Crystal & Space group & Method & Remark & Formation energy [eV per atom] \\
\hline
monoclinic TiHf$_{2}$NbC$_{2}$ & Pm, no. 6 & r2SCAN & - & -0.72 \\
CaSnN2 & I-42d, no. 122 & RPA@r2SCAN & - & -0.51 \\
CaSF & C2/m & RPA@r2SCAN & - & -2.91 \\
tetragonal AlZr$_{3}$Ti$_{2}$ & P4/mmm, no. 123 & PBEsol & - & -0.10 \\
trigonal PtCu$_{2}$Al$_{2}$ & P3m1, no. 156 & MS2 & doubtful: it includes the strain energy of another functional's geometry & -0.45 \\
cubic HfPdGe & F-43m, no. 216 & PBEsol & - & -0.77 \\
rhombohedral ScAlCO & R-3m, no. 166 & r2SCAN & - & -1.95 \\
tetragonal ordered Ga$_{0.5}$Al$_{0.5}$Bi & I-42d, no. 122 & PBEsol & - & 0.08 \\
monoclinic TlAlPAs & Cm, no. 8 & PET-OMat-S (machine-learned potential) & - & -0.17 \\
CuAgCdGeS2Te2 & P1 & SOGGA & - & -0.21 \\
tetragonal BaAg$_{2}$Br$_{8}$ & I422, no. 97 & PBEsol & - & -0.82 \\
tetragonal Hf$_{2}$MoAu & P4/mmm, no. 123 & PBEsol & - & -0.38 \\